Mo1 Re3 S5 Se3 (Pm) by r2SCAN+rVV10 (remark: doubtful: it includes the strain energy of another functional's geometry) => E<sub>mix</sub> (ref. Mo<sub>4</sub>S<sub>5</sub>Se<sub>3</sub> and Re<sub>4</sub>S<sub>5</sub>Se<sub>3</sub>, both Pm) 26.04 meV per atom
Ga2AlAs3 (Imm2), (010) surface, 18.1 Å film by PBE+D3(BJ) (remark: doubtful: it includes the strain energy of another functional's geometry) => surface energy σ 0.80 J m-2
(10-10)-oriented Li1 Mg2 surface (R32), 9.5 Å film by PET-MAD-S 1.6 (machine-learned potential) => surface energy σ 0.73 J m-2
(10-10)-oriented wurtzite boron nitride surface, 11.1 Å film by revTPSS => ionisation energy 6.38 eV
indium(II) selenide (R3m) by revPBE+D3(BJ) => theoretical smallest direct gap 0.400 eV; vs observed: smallest direct gap = 1.35 eV (rhombohedral)
(110)-oriented Al1 Co1 Ni1 Ti1 surface (P4mm), 8.3 Å film by DFT-LDA (remark: doubtful: it includes the strain energy of another functional's geometry) => surface energy σ 1.91 J m-2
Cu2AlGaO4 (P-3m1), neutral Ga-on-Al antisite, 32-atom cell, from the pure elements by GGA-PBE => defect formation enthalpy ΔH<sub>f</sub> 3.01 eV
(110)-oriented bronze-phase titanium(IV) oxide surface, 10.7 Å film by GGA-PBE => E<sub>vac</sub> − E<sub>CBM</sub> 4.50 eV; vs observed: TiO2 (phase not stated): electron affinity = 4.8 eV (single crystal, (110) face, derived from measured work function minus bulk Fermi level depth, UPS and conductivity)
TiMo2 (Fmmm), (001) surface, 13.1 Å film by GGA-PBEsol => avg. NN distance r<sub>NN</sub> 2.628 Å, z<sub>max</sub> − z<sub>min</sub> of the slab's atomic positions 10.81 Å, minimum interatomic distance 2.617 Å
hcp nickel by GGA-PBE => total magnetic moment per atom 0.61 μB/atom; vs observed: Ni (Fm-3m): saturation moment per atom = 0.6 μB (bulk)
O2 Pb1 Sn1 (P4mm), nanosheet, 2 layers by DFT-LDA (remark: doubtful) => ionisation energy 5.64 eV
InGaAl2N4 (P3m1), (11-20) surface, 4.8 Å film by GGA-PBE (remark: doubtful: it includes the strain energy of another functional's geometry) => surface energy σ 1.67 J m-2
(110)-oriented ordered Ge<sub>0.5</sub>Si<sub>0.5</sub>O<sub>2</sub> surface (C222<sub>1</sub>), 10.0 Å film by GGA-PBE => ionisation energy 8.23 eV
(100)-oriented sodium iron arsenide surface (P4/nmm), 9.8 Å film by DFT-LDA (remark: doubtful) => near-Fermi-level density of states (DOS, window half-width ≈ 0.2 eV) 0.966 states/eV per atom
Zn2GeSiN4 (Pc), neutral Ge-on-Zn antisite (site 2 of 2), 32-atom cell by GLLB-SC (remark: doubtful) => theoretical max. energy gap near E<sub>F</sub> 1.798 eV
C1 Hf1 N2 Zr2 (P-3m1) by GGA-PBEsol => mean atomic volume 12.0 Å^3/atom
stishovite (SiO2) (P42/mnm), (100) surface, 14.8 Å film by r²SCAN => E<sub>vac</sub> − E<sub>CBM</sub> 3.67 eV; vs observed: SiO2 (amorphous): electron affinity = 0.9 eV (300 K, approximate)
O8 Sn3 Zr1 (I-42m) by MACE-MPA-0 (machine-learned potential) => mean atomic volume 11.9 Å^3/atom
(0001)-oriented Mn3 Sn1 surface (P6<sub>3</sub>/mmc), 6.4 Å film by PET-OMat-S (machine-learned potential) => surface energy σ 1.39 J m-2
ordered SrSe<sub>0.75</sub>S<sub>0.25</sub> (Pm-3m) by DFT-LDA => bulk elastic modulus 52 GPa
Br2 Cs3 I2 Rb1 (R-3m), Te replacing I (Te<sub>I</sub>), 1 in 8 by GGA-PBEsol (remark: doubtful) => largest on-site spin moment 0.706 μ_B
Ge7Si (R3m), neutral Ge vacancy (site 2 of 7), 32-atom cell, Ge-rich by optB88-vdW (remark: doubtful: it includes the strain energy of another functional's geometry) => defect formation enthalpy ΔH<sub>f</sub> 1.64 eV
rock-salt TiN (Fm-3m) by AM05 => near-Fermi-level density of states (DOS, window half-width ≈ 0.2 eV) 0.395 states/eV per atom, mean Fermi speed 7.470 10⁵ m/s
MAX-phase Ti<sub>2</sub>CGe, vanadium replacing Ti, 1 in 16 by GGA-PBE => near-Fermi-level density of states (DOS, window half-width ≈ 0.4 eV) 0.449 states/eV per atom
TaTiHf4Nb2Si8 (Cmmm) by r²SCAN (remark: doubtful: the cell and its end members may not have kept one structure) => E<sub>mix</sub> (ref. TiHf<sub>2</sub>NbSi<sub>4</sub> and TaHf<sub>2</sub>NbSi<sub>4</sub>, both Pmmm) -1.219 meV per atom
diantimony trisulfide (Pnma), nanosheet, 1 layer by PBE+D3(BJ) => theoretical smallest direct gap 1.294 eV; vs observed: bulk Sb2S3 (Pnma): smallest direct gap = 1.72 eV (single crystal, optical absorption)
(100)-oriented ordered W<sub>0.5</sub>Mo<sub>0.5</sub>Ni<sub>2</sub> surface (C2/m), 15.2 Å film by GGA-PBEsol => surface energy σ 2.95 J m-2
Zr3Si3N8 (R3) by GGA-PBEsol => theoretical max. energy gap near E<sub>F</sub> 2.415 eV, theoretical energy separation between the highest filled and lowest empty states 2.415 eV
argentic fluoride (P2<sub>1</sub>/c) by PET-MAD-S 1.6 (machine-learned potential) (remark: doubtful: it includes the strain energy of another functional's geometry) => enthalpy of formation -1.30 eV atom⁻¹; vs observed: AgF2 (Pbca): formation enthalpy = -347.3 kJ/mol (298 K)
Al4 O8 Si1 (C2/m) by GGA-PBEsol => enthalpy of formation -2.95 eV atom⁻¹
Ba3HfZr2O9 (P4/mmm), K substituting for Ba (site 1 of 2), 1 in 6 by PET-OMat-S (machine-learned potential) => energy of substitution 3.72 eV
yttrium hexaboride (Pm-3m), neutral N at an interstitial site (N<sub>i</sub>), 28-atom cell by r²SCAN => near-Fermi-level density of states (DOS, window half-width ≈ 0.4 eV) 0.144 states/eV per atom